Calculated properties

Within G0W0@ωB97X-D3(BJ)//ωB97X-D3(BJ), gaseous GeCl3(NEtMe) (name: trichloro(ethylmethylamino)germane) (remark: not checked against measurements) is found to have an EB of occupied level 17 (numbered from the HOMO, degenerate levels grouped) of 20.4 eV, an EB of occupied level 18 (numbered from the HOMO, degenerate levels grouped) of 22.3 eV, an EB of occupied level 19 (numbered from the HOMO, degenerate levels grouped) of 24.4 eV, an EB of occupied level 20 (numbered from the HOMO, degenerate levels grouped) of 25.0 eV, an EB of occupied level 21 (numbered from the HOMO, degenerate levels grouped) of 26.1 eV and an EB of occupied level 22 (numbered from the HOMO, degenerate levels grouped) of 28.4 eV.

HF2⁻-mediated Si–O bond scission in the SiO2 model cluster Si(OSiH3)F2-OSiH3 in water (1 further explicit water, etchant at 1 mol/L, associative path) was studied in ωB97M-V/SMD//B3LYP-D4 (remark: this method missed its lab check; with so few waters the separated reactants lie too high, so the etchant seems too reactive), where its ΔGRC relative to isolated reactants (T = 25 °C) equals 16.4 kJ mol⁻¹, its G(TS1) − G(separated reactants) for Si–F formation at 25 °C equals 16.9 kJ mol⁻¹, its ΔG(INT1, adduct) at 25 °C relative to separated reactants equals -1.0 kJ mol⁻¹, its relative free energy of TS2 at 25 °C (Si-O bond formation, separated reactants taken as zero) equals 21.1 kJ mol⁻¹, its G(INT2, adduct) − G(separated reactants) at 25 °C equals 21.0 kJ mol⁻¹ and its Gibbs free energy of the third transition state (Si–O cleavage with 2 H transfers) relative to the separated reactants at 25 °C equals 35.4 kJ mol⁻¹.

gaseous W(NH2)3Br2 was studied in ωB97X-D3(BJ), where its dipole moment equals 1.99 D.

MoOCl3 adsorbed on Mo(110) precovered with 8.0 Cl per nm² (1.12 nm² cell) was studied in rev-vdW-DF2 (remark: the layer rearranges into a higher form than its reference, and a lower one may exist), where its shortest bond from adsorbate Mo to surface Mo equals 2.45 Å, its shortest Cl–Mo bond length between adsorbate and surface equals 2.62 Å, its shortest O–Mo bond length between adsorbate and surface equals 2.04 Å, its max. Mo-Cl bond length (adsorbate) equals 2.35 Å and its intramolecular Mo–O bond length of the adsorbed species equals 2.07 Å.

The fluorine-arsenic pair (F(i)–As(N)) in wurtzite gallium nitride (P63mc) (charge 0, spin 1/2, about Cs symmetry, nucleus: Ga with 4 N at 1.93 to 1.95 Å, 4.5 Å from the atom with the most spin, mean of 2 alike) was studied in DD-PBE0 on HSE06 geometries (remark: this charge is never the stable one; rough, as it's sensitive to the k-mesh; the isotropic part lacks core polarization), where its gallium-69 contact hyperfine constant equals -8.19 MHz and its b(⁶⁹Ga) (axial hf term, A∥ = a + 2b) equals 2.08 MHz.

wurtzite AlN with Si on 2.08% of the cation sites and C on 2.08% of the anion sites (stress-free, one quasi-random Al47SiCN47 cell, lowest unconstrained path found for polarization reversal in 48 formula units) was studied in r²SCAN+rVV10 (remark: not checked against measurements), where its polarization switching barrier equals 90.1 meV per formula unit.

subsurface interstitial P under the Ru(10-10) surface (1.4 P atoms/nm², most stable site 2.15 to 4.3 Å deep) was studied in r²SCAN+rVV10 on rescaled rev-vdW-DF2 geometries (remark: the same calculation in rev-vdW-DF2 missed its lab check on pure metals; metastable, as a structure with a displaced host atom lies over 1 eV lower), where its phosphorus absorption energy (gas reference: PH3 minus 3/2 H2, negative for exothermic uptake) equals 3.05 eV and its E_rel with respect to P_ads equals 5.76 eV.

Within r²SCAN+rVV10, a loss peak (mostly the O-H stretch of weakly hydrogen-bonded OH bonded to Si) in the infrared difference spectrum (after less before, reacting groups only, field normal to the surface, 20 cm-1 line width) of the step O-HfCl3* + H → O-HfCl2* + HCl (earlier: HfCl4 binds at O-H and loses Cl as HCl) on SiO2(101) (α-cristobalite, 4.9 single silanols/nm²) (1.6 nm² supercell) (remark: such values missed their lab check in r2SCAN+rVV10; the product may have lower forms) is found to have a harmonic vibrational frequency of 3776 cm⁻¹.

Within RPBE on r²SCAN geometries, Pd in solid solution in zirconium carbide (Fm-3m) (chemical potentials bounded by the elemental phases or spontaneous vacancy formation, competing compounds not considered) (remark: not checked against measurements) is found to have an activation energy for interstitial diffusion at equilibrium under Zr-rich conditions, referenced to the most stable site of 5.31 eV and an activation energy for interstitial diffusion at equilibrium under C-rich conditions, referenced to the most stable site of 4.44 eV.

Within r²SCAN, cobalt monosilicide (P213) (B20 structure, uniaxial tension along [111]) is found to have a lateral strain in the [2-1-1] direction at 15% elongation of -3.5 %, a lateral strain in the [2-1-1] direction at 17.5% elongation of -4.0 %, a lateral strain in the [2-1-1] direction at 20% elongation of -4.5 %, a lateral strain in the [2-1-1] direction at 22.5% elongation of -5.0 %, a lateral strain in the [2-1-1] direction at 25% elongation of -5.5 % and a lateral strain in the [2-1-1] direction at 27.5% elongation of -6.0 %.

Ga on Al's site next to S on N's site in wurtzite AlN (P63mc) (charge 0, spin 1/2, about Cs symmetry, nucleus: Al with 4 N at 1.87 to 1.90 Å, 4.93 Å from the atom with the most spin, mean of 2 alike) was studied in HSE06, where its aluminum-27 nuclear quadrupole coupling eQV_zz/h equals 2.28 MHz, its η equals 0.86, its integrated spin magnetization in the atom's Voronoi volume equals 0.009 electrons, its s contribution to the site's PAW-sphere spin magnetisation equals 0.004 electrons, its site-projected net spin of p character (PAW sphere) equals 0.003 electrons and its atomic d spin population ρd (PAW sphere) equals 0.001 electrons.

The recoil ejection of AlCl from the surface of rearranged form of amorphous Al2O3 with OH, then modified (OH replaced by Cl: 5.4 per nm²) (kick along the outward normal to the group fragment of 1 Al and 1 Cl as a whole with ligands that it shared with its neighbours, which has 3 Al-O and 1 Cl-Al bonds to the surface and whose Al lies 3.80 Å below the highest atom, 1.11 nm² cell at 0 K, one trajectory after a recoil of 28.84 eV) was studied in r²SCAN molecular dynamics (remark: a learned potential made the glass), where its kinetic energy of the fragment of 1 Al and 1 Cl along the normal (at 103.03 fs) equals 8.46 eV.